Simulation summary

* PbSi₄O₉ in C2: PBEsol (remark: without LO-TO splitting) highest zone-center phonon 1034 cm-1
* Lu₂Pt₅Si₂ in P4/mmm: HSE06 (remark: without LO-TO splitting) highest zone-center phonon 479 cm-1
* MgZnPbTiO6 in R3: PET-OMat-S (machine-learned potential) (remark: without LO-TO splitting) highest zone-center phonon 651 cm-1
* aluminum monophosphide in F4̄3m, in the unit cell of AlAs: r2SCAN (remark: without LO-TO splitting) highest zone-center phonon 385 cm-1 [measured: unstrained AlP (zincblende, F-43m): zone-centre TO phonon 54.5 meV, or 440 cm⁻¹]
* KNbS₃ in Amm2: vdW-DF3-opt1 (remark: without LO-TO splitting) highest zone-center phonon 425 cm-1
* C₂₀H₂₀F₆O₄PS₁₂ in P1̄, P = 1.5 GPa: r²SCAN+D3(BJ) (remark: without LO-TO splitting) highest zone-center phonon 3185 cm-1
* magnesium boronitride in P4/mmm: r2SCAN (remark: without LO-TO splitting) highest zone-center phonon 1777 cm-1
* TiZnMg2 in P4/mmm: r2SCAN (remark: without LO-TO splitting) highest zone-center phonon 339 cm-1